## CNbSnW (P-6m2, hexagonal)
LDA (VWN) results
density of states N(E) averaged over approximately E_F ± 0.2 eV: 0.665 states/eV per atom

## B2 MnNi, +4.5% strain along [111], no Poisson relaxation
HSE results
density of states N(E) averaged over approximately E_F ± 0.2 eV: 0.134 states/eV per atom
spin polarization around the Fermi energy: 99.83 %
maximum atom-resolved spin moment: 4.107 Bohr magnetons
E_strained − E_unstrained: 19.81 meV per atom
tension-positive uniaxial stress: 10.93 GPa

## IrV5 (Cmmm, orthorhombic)
LDA results
density of states N(E) averaged over approximately E_F ± 0.2 eV: 0.760 states/eV per atom

## MgNbNiZn (F-43m, cubic)
rMS-RPBEl results
density of states N(E) averaged over approximately E_F ± 0.2 eV: 0.603 states/eV per atom
mean magnitude of the group velocity on the Fermi surface: 3.313 10⁵ m/s